DFT results

- glassy InGaZnO4, O atom (neighbours Ga at 2.03 Å (which has 5 O), In at 2.04 Å (4 O), In at 2.22 Å (6 O); 2.34 Å from the defect) at an O vacancy (charge +2; the missing O was bonded to 2 In and 1 Ga; nearest metals In at 2.3 Å, In at 2.5 Å, Ga at 3.0 Å, In at 3.2 Å and Ga at 3.4 Å): r²SCAN (remark: such values missed their lab check; a learned potential made the glass) C_Q(¹⁷O) 4.59 MHz, quadrupolar asymmetry 0.71